transition-state theory on rev-vdW-DF2//r2SCAN+rVV10 run on H-covered Si(111), reaction Si2H6(g) + H* → SiH3* + SiH4(g) (exchange with a surface group; the molecule's Si atom gives one of its own H atoms to the leaving group, and takes the surface's) at a surface Si atom, 1.15 nm² cell (remark: not checked against measurements; a higher saddle may lie on the way) finished: common logarithm of the barrier-crossing frequency per free site, in s⁻¹, from the gas at 1 Torr and 400 °C = -8.2, common logarithm of the barrier-crossing frequency per free site, in s⁻¹, from the gas at 1 Torr and 600 °C = -5.6, common logarithm of the barrier-crossing frequency per free site, in s⁻¹, from the gas at 1 Torr and 800 °C = -4.0, common logarithm of the barrier-crossing frequency per free site, in s⁻¹, from the gas at 1 Torr and 1000 °C = -2.8, log10 k (s⁻¹) for barrier crossing from the adsorbed state, 400 °C = 0.0